First-principles data

formula  space group  system  theory  remark  result  expt.
Ca5 Ga4 P8 Sr1  C2  -  GGA-PBEsol  -  average electron effective mass 0.37 m₀  -
(001)-oriented As1 Ru1 Se1 surface  P2_1/c  5.7 Å thick film  GGA-PBEsol  -  specific surface energy 1.00 J/m2  -
Ag1 Sn1 Y1  -  (10-10)-oriented slab, ~8 Å thick, outermost Ag replaced by Cd  vdW-DF-C09  -  calculated band-gap energy 0.00 eV  -
Gd1 I1 S1  Pmmn  two-dimensional (2D) nanosheet, 2 ML  HSEsol  -  magnetization M 2.33 Bohr magnetons per atom  -
F6 K2 Na1 Zn1  Fm-3m  -  GGA-PBEsol  without LO-TO splitting  top zone-centre optical mode 470 cm⁻¹  -
(11-20)-oriented C2 Hf2 N1 Zr1 surface  P-3m1  8.1 Å thick film  r²SCAN  -  specific surface energy 3.47 J/m2  -
dilithium peroxide  Pnma  -  GGA-PBEsol  -  E_f -1.44 eV/atom  Li2O2 (P63/mmc): formation enthalpy -151.9 kcal/mol (298 K)
Pt1 S2 Te3 Y6  C2/m  bromine dopant on a sulfur site, substitution level 1/8  HSE  -  DOS within ~0.4 eV of EF 0.319 states/eV per atom  -
(001)-oriented Mg1 Pd2 surface  Pnma  8.1 Å thick film  MGGAC  -  work function 4.08 eV  -
wolframite-type nickel(II) molybdate  -  rhodium dopant on a nickel site, substitution level 1/4  BLYP  not the ground state  net spin magnetic moment per cell 5 Bohr magnetons; highest spin magnetic moment among all atomic sites 1.389 Bohr magnetons  -
Hf2 Mo1 S5 Se5 Ti2  Cm  -  HSE  doubtful: it includes the strain energy of another functional's geometry  E_mix (ref. Hf3Ti2S5Se5 and Mo3Ti2S5Se5, both Cm) 27.64 meV atom⁻¹  -
Ba6 Ir1 Pt2  R-3  lanthanum dopant on a barium site, substitution level 1/24  r2SCAN+SOC  -  DOS within ~0.4 eV of EF 0.649 states/eV per atom  -
ZnGePAs  Cc  (010) surface, 11.8 Å film  HSE  -  calculated band-gap energy 1.25 eV  -
Mn1 Ti1 W2  F-43m  molybdenum dopant on a manganese site, substitution level 1/8  WC  -  DOS within ~0.4 eV of EF 0.682 states/eV per atom  -
thortveitite-type indium digermanate  C2/m  rhenium dopant on a germanium site, substitution level 1/8  HSEsol  doubtful: the moment doesn't fit the electron count, so bands are partly filled on this k-mesh  calculated largest energy gap near the Fermi level 2.904 eV; calculated energy gap between occupied and unoccupied states 0.000 eV; net spin magnetic moment per cell 1.5 Bohr magnetons; highest spin magnetic moment among all atomic sites 0.766 Bohr magnetons  undoped In2Ge2O7 (C2/m): band gap 4.43 eV
Cu1 Lu1 O2  P6_3/mmc  -  HSE  -  lattice parameter along the a axis 3.445 Å; unit-cell parameter c 11.42 Å  -